Simulation summary

1. triclinic Zr3As4O20 (space group P-1), (010) facet, outermost layer O, subsurface O and O, from the bulk band edges: HSE ionization potential (IP) 9.58 eV